Calculated properties

HSE06 hybrid DFT predicts that P42/nmc-phase Hf0.5Zr0.5O2 with 6.25% Sn cation substitution and uncompensated vacancies on 1.56% of the O sites (zero external stress, random alloy modelled by one Hf15Zr15Sn2O63 SQS) (remark: not checked against measurements; the tetragonal cell is distorted, and is tetragonal only on average) has a mean electronic dielectric constant of 4.63. DFT-LDA predicts that P42/nmc-phase Hf0.5Zr0.5O2 with 3.12% Ge cation substitution and uncompensated vacancies on 3.12% of the O sites (zero external stress, random alloy modelled by one Zr16Hf15GeO62 SQS) (remark: not checked against measurements) has a mean electronic dielectric constant of 5.87. DFT-LDA gives polar o-Hf0.5Zr0.5O2 with 6.25% of the cations replaced by Lu and 1.56% of the O sites left vacant as compensation (zero external stress, random alloy modelled by one Hf15Zr15Lu2O63 SQS) (remark: not checked against measurements) a mean electronic dielectric constant of 5.25. r2SCAN meta-GGA gives the tetragonal (P42/nmc) phase of HfO2 doped with Sc on 6.25% of cation sites, with 1.56% of the O sites vacant for charge compensation (epitaxially strained to the (001) plane of the polar phase at 0% biaxial strain, in its own lowest-energy orientation, single Hf30Sc2O63 SQS) (remark: not checked against measurements; the tetragonal cell is distorted, and is tetragonal only on average) a mean electronic dielectric constant of 4.65. r²SCAN+rVV10 predicts that P21/c ZrO2 with 6.25% of the cations replaced by Sr and 6.25% by Mo (zero external stress, random alloy modelled by one Zr28Sr2Mo2O64 SQS) (remark: not checked against measurements) has a mean electronic dielectric constant of 5.07. HSE06 hybrid DFT predicts that tetragonal (P42/nmc) Hf0.5Zr0.5O2 with Nd on 12.5% of the cation sites and compensating vacancies on 3.12% of the O sites (stress-free, one quasi-random Hf14Zr14Nd4O62 cell) (remark: not checked against measurements) has a mean electronic dielectric constant of 4.52. DFT (PBEsol) predicts that tetragonal (P42/nmc) Hf0.5Zr0.5O2 doped with 6.25 at.% Ti (cation basis) (epitaxially strained to the (001) plane of the polar phase at -3% biaxial strain, in its own lowest-energy orientation, single Hf15Zr15Ti2O64 SQS) (remark: not checked against measurements; the tetragonal cell is distorted, and is tetragonal only on average) has a mean electronic dielectric constant of 5.41. r²SCAN+rVV10 predicts that tetragonal (P42/nmc) ZrO2 with La on 12.5% of the cation sites and compensating vacancies on 3.12% of the O sites, with the dopants filling adjacent cation planes in turn, normal to the polar phase's b axis (stress-free, Zr28La4O62 cell) (remark: not checked against measurements; the tetragonal cell is distorted, and is tetragonal only on average) has a mean electronic dielectric constant of 4.99. DFT (PBEsol) gives 6.25 cat% La-doped polar orthorhombic ZrO2 (Pca21) with charge-compensating vacancies on 1.56% of the oxygen sites and dopants sequentially filling neighboring cation layers perpendicular to the c axis (variable-cell relaxation to zero stress, Zr30La2O63 supercell) (remark: not checked against measurements) a mean electronic dielectric constant of 5.47. r2SCAN meta-GGA predicts that the tetragonal (P42/nmc) phase of ZrO2 doped with Sr on 3.12% of cation sites, with 1.56% of the O sites vacant for charge compensation (epitaxially strained to the (111) plane of the polar phase at 0% biaxial strain, in its own lowest-energy orientation, single Zr31SrO63 SQS) (remark: not checked against measurements) has a mean electronic dielectric constant of 5.00. r2SCAN meta-GGA gives (Ga, Ta)-codoped t-ZrO2 (P42/nmc) with dopants on 3.12% and 3.12% of cation sites, respectively (zero external stress, random alloy modelled by one Zr30GaTaO64 SQS) (remark: not checked against measurements) a mean electronic dielectric constant of 5.05. DFT-LDA gives polar o-ZrO2 with 12.5% of the cations replaced by Tm and 3.12% of the O sites left vacant as compensation (zero external stress, random alloy modelled by one Zr28Tm4O62 SQS) (remark: not checked against measurements; the polar phase is strongly distorted) a mean electronic dielectric constant of 5.32. HSE06 hybrid DFT gives Ti-doped polar orthorhombic ZrO2 (Pca2₁) with Ti on 12.5% of cation sites (zero external stress, random alloy modelled by one Zr28Ti4O64 SQS) (remark: not checked against measurements) a mean electronic dielectric constant of 4.79. DFT (PBEsol) predicts that the P21/c monoclinic phase of ZrO2 with Sr dopants at 6.25% of cation sites and charge-neutralizing O vacancies at 3.12% of sites (zero external stress, random alloy modelled by one Zr30Sr2O62 SQS) (remark: not checked against measurements) has a mean electronic dielectric constant of 5.15. DFT (PBEsol) gives tetragonal (P42/nmc) ZrO2 with Ge on 3.12% of the cation sites and Ti on 3.12% of the cation sites (stress-free, one quasi-random Zr30GeTiO64 cell) (remark: not checked against measurements; the cell is held, and may deform if free) a mean electronic dielectric constant of 5.59. r²SCAN+rVV10 gives monoclinic (P21/c) ZrO2 with Be on 9.38% of the cation sites and compensating vacancies on 4.69% of the O sites (stress-free, one quasi-random Zr29Be3O61 cell) (remark: not checked against measurements) a mean electronic dielectric constant of 4.61. r2SCAN meta-GGA predicts that P42/nmc Hf0.5Zr0.5O2 containing 6.25 cation% La, 3.12 cation% Si and compensating vacancies on 1.56% of O sites (zero external stress, random alloy modelled by one Zr15Hf14La2SiO63 SQS) (remark: not checked against measurements; the tetragonal cell is distorted, and is tetragonal only on average) has a mean electronic dielectric constant of 4.81. r²SCAN+rVV10 gives P42/nmc tetragonal ZrO2:(Gd,F), Gd on 12.5% of cation sites, F on 6.25% of anion sites (zero external stress, random alloy modelled by one Zr28Gd4O60F4 SQS) (remark: not checked against measurements) a mean electronic dielectric constant of 4.85. r2SCAN meta-GGA predicts that monoclinic (P21/c) Hf0.5Zr0.5O2 with Gd on 3.12% of the cation sites and Ta on 3.12% of the cation sites (stress-free, one quasi-random Hf15Zr15GdTaO64 cell) (remark: not checked against measurements) has a mean electronic dielectric constant of 4.72. r2SCAN meta-GGA predicts that polar orthorhombic (Pca21) Hf0.5Zr0.5O2 with Gd on 12.5% of the cation sites, Ce on 6.25% of the cation sites and compensating vacancies on 3.12% of the O sites (stress-free, one quasi-random Hf13Zr13Gd4Ce2O62 cell) (remark: not checked against measurements; the polar phase is strongly distorted; a more distorted form of the stress-free polar phase is lower) has a mean electronic dielectric constant of 4.88. HSE06 hybrid DFT predicts that the tetragonal (P42/nmc) phase of Hf0.75Zr0.25O2 doped with Sr on 6.25% of cation sites, with 3.12% of the O sites vacant for charge compensation (zero external stress, random alloy modelled by one Hf23Zr7Sr2O62 SQS) (remark: not checked against measurements; the tetragonal cell is distorted, and is tetragonal only on average) has a mean electronic dielectric constant of 4.39. HSE06 hybrid DFT predicts that polar orthorhombic (Pca21) ZrO2 with Bi on 6.25% of the cation sites and compensating vacancies on 1.56% of the O sites (stress-free, one quasi-random Zr30Bi2O63 cell) (remark: not checked against measurements) has a mean electronic dielectric constant of 4.76. DFT-LDA gives P21/c Hf0.5Zr0.5O2 with 12.5% of the cations replaced by Gd and 12.5% by Ta (zero external stress, random alloy modelled by one Hf12Zr12Gd4Ta4O64 SQS) (remark: not checked against measurements) a mean electronic dielectric constant of 5.21. HSE06 hybrid DFT predicts that P21/c-phase HfO2 with 6.25% of cation sites Gd, 3.12% of cation sites Ce and 1.56% of O sites vacant to compensate charge (zero external stress, random alloy modelled by one Hf29Gd2CeO63 SQS) (remark: not checked against measurements) has a mean electronic dielectric constant of 4.27. r²SCAN+rVV10 gives tetragonal (P42/nmc) Hf0.5Zr0.5O2 doped with 12.5 at.% Ti (cation basis) (epitaxially strained to the (001) plane of the polar phase at 0% biaxial strain, in its own lowest-energy orientation, single Hf14Zr14Ti4O64 SQS) (remark: not checked against measurements; the tetragonal cell is distorted, and is tetragonal only on average) a mean electronic dielectric constant of 5.04. r2SCAN meta-GGA gives tetragonal (P42/nmc) HfO2 doped with 3.12 at.% Ce (cation basis) (zero external stress, random alloy modelled by one Hf31CeO64 SQS) (remark: not checked against measurements) a mean electronic dielectric constant of 4.81. r²SCAN+rVV10 gives polar orthorhombic (Pca21) HfO2 with Gd on 12.5% of the cation sites and compensating vacancies on 3.12% of the O sites (stress-free, one quasi-random Hf28Gd4O62 cell) (remark: not checked against measurements) a mean electronic dielectric constant of 4.62. r2SCAN meta-GGA gives polar orthorhombic (Pca21) ZrO2 with Cd on 9.38% of the cation sites and compensating vacancies on 4.69% of the O sites (stress-free, one quasi-random Zr29Cd3O61 cell) (remark: not checked against measurements; the polar phase is strongly distorted) a mean electronic dielectric constant of 4.92. r²SCAN+rVV10 predicts that tetragonal (P42/nmc) HfO2 with Al on 12.5% of the cation sites and compensating vacancies on 3.12% of the O sites (clamped to the polar phase's (111) plane at 0% biaxial strain, in its own lowest orientation, one quasi-random Hf28Al4O62 cell) (remark: not checked against measurements; the tetragonal cell is distorted, and is tetragonal only on average) has a mean electronic dielectric constant of 4.47. r²SCAN+rVV10 predicts that the tetragonal (P42/nmc) phase of Hf0.5Zr0.5O2 doped with Ga on 6.25% of cation sites, with 1.56% of the O sites vacant for charge compensation (epitaxially strained to the (111) plane of the polar phase at +1% biaxial strain, in its own lowest-energy orientation, single Hf15Zr15Ga2O63 SQS) (remark: not checked against measurements; the tetragonal cell is distorted, and is tetragonal only on average) has a mean electronic dielectric constant of 4.84. DFT (PBEsol) gives monoclinic (P21/c) Hf0.5Zr0.5O2 with Sr on 6.25% of the cation sites and compensating vacancies on 3.12% of the O sites (stress-free, one quasi-random Hf15Zr15Sr2O62 cell) (remark: not checked against measurements) a mean electronic dielectric constant of 5.01. HSE06 hybrid DFT gives P42/nmc-phase ZrO2 with 3.12% Ge cation substitution and uncompensated vacancies on 1.56% of the O sites (zero external stress, random alloy modelled by one Zr31GeO63 SQS) (remark: not checked against measurements) a mean electronic dielectric constant of 4.78.